DFT results

Calculations on Ta1 W3 (space group No. 225) with DFT-r2SCAN yield an imaginary part of the interband dielectric function at 3 eV of 19 and an imaginary part of the interband dielectric function at 5 eV of 17.
With DFT-r2SCAN, we obtain for Sr5Al5Si (space group P-6m2) an imaginary part of the interband dielectric function at 0.5 eV of 23, an imaginary part of the interband dielectric function at 0.75 eV of 19, an imaginary part of the interband dielectric function at 1 eV of 23, an imaginary part of the interband dielectric function at 1.25 eV of 30, an imaginary part of the interband dielectric function at 1.5 eV of 24 and an imaginary part of the interband dielectric function at 2 eV of 21.